We ran MACE-MPA-0+D3(BJ) (machine-learned potential) on hexagonal Ga1 In1 S2 [P6̄m2] and found that its isotropic shear modulus μ (Hill approximation) is 22.24 GPa, its Hill Young's modulus E_H is 55.58 GPa, its elastic stiffness constant C11 is 87.47 GPa, its elastic stiffness constant C12 is 30.81 GPa, its elastic stiffness constant C13 is 8.23 GPa and its elastic stiffness constant C33 is 70.61 GPa.
When monoclinic Mg4 S5 Zn1 [C2/m] is calculated with MACE-MPA-0 (machine-learned potential), the isotropic shear modulus μ (Hill approximation) is 45.52 GPa, the Hill Young's modulus E_H is 112.9 GPa, the Poisson's ratio from the Hill-averaged bulk and shear moduli is 0.241, the polycrystalline longitudinal sound velocity is 6.595 km/s, the v_t (polycrystal) is 3.855 km/s and the Debye characteristic temperature from elastic data is 490.2 K.
When B1 indium nitride is calculated with GFN1-xTB (tight binding), the isotropic shear modulus μ (Hill approximation) is 73.02 GPa, the Hill Young's modulus E_H is 183.6 GPa, the elastic stiffness constant C11 is 292.3 GPa, the elastic stiffness constant C12 is 42.84 GPa, the elastic stiffness constant C44 is 50.23 GPa and the Poisson's ratio from the Hill-averaged bulk and shear moduli is 0.257.
We ran GFN1-xTB (tight binding) on rhombohedral Ga3 O6 Sc1 [R3̄] and found that its isotropic shear modulus μ (Hill approximation) is 26.38 GPa, its Hill Young's modulus E_H is 74.08 GPa, its highest zone-center phonon frequency of the computed cell is 614.2 cm⁻¹, its E_rel (reference: R3 ordering, 50% unlike pairs) is 81.60 meV per atom, its Poisson's ratio from the Hill-averaged bulk and shear moduli is 0.404 and its polycrystalline longitudinal sound velocity is 5.356 km/s.
We ran PBEsol on tetragonal tantalum arsenide (TaAs) [I4₁md] and found that its isotropic shear modulus μ (Hill approximation) is 98.63 GPa, its Hill Young's modulus E_H is 252.5 GPa, its elastic stiffness constant C11 is 309.1 GPa, its elastic stiffness constant C12 is 169.4 GPa, its elastic stiffness constant C13 is 131.1 GPa and its elastic stiffness constant C33 is 257.9 GPa.
When In3AlP2Sb2 [Amm2] is calculated with PET-MAD-S 1.6 (machine-learned potential), the isotropic shear modulus μ (Hill approximation) is 25.91 GPa, the Hill Young's modulus E_H is 67.13 GPa, the Poisson's ratio from the Hill-averaged bulk and shear moduli is 0.295, the Vickers hardness H_V from an empirical formula is 3.913 GPa, the polycrystalline longitudinal sound velocity is 4.264 km/s and the v_t (polycrystal) is 2.298 km/s.
When BaMg2Bi2 [P-3m1] is calculated with PBE, the isotropic shear modulus μ (Hill approximation) is 20.79 GPa, the Hill Young's modulus E_H is 51.24 GPa, the elastic stiffness constant C11 is 60.44 GPa, the elastic stiffness constant C12 is 18.10 GPa and the elastic stiffness constant C13 is 18.16 GPa.
We ran PET-OMat-S (machine-learned potential) on C15 CaIr₂ and found that its isotropic shear modulus μ (Hill approximation) is 61.95 GPa, its Hill Young's modulus E_H is 165.3 GPa, its elastic stiffness constant C11 is 230.9 GPa, its elastic stiffness constant C12 is 133.9 GPa, its elastic stiffness constant C44 is 72.96 GPa and its Poisson's ratio from the Hill-averaged bulk and shear moduli is 0.334.